Calculated properties

pristine tungsten (110) substrate, surface W atom (bonded to 10 W, and to Cl and Sn of the adsorbate; 0.1 Å above the adsorbate-free surface's top heavy atom; one of 2 alike) beside reacted SnCl4 (split into Sn (on W) and 4 × Cl (on W)), θ = 0.88 nm⁻² / r²SCAN on r²SCAN+rVV10 geometries (remark: other products may be lower) / Bader charge of W (ground state): 0.07 e / Bader charge of W (with the core hole, counting its charge): -0.52 e / range of the initial-state W 4f7/2 shifts over the like atoms (highest less lowest): 0.12 eV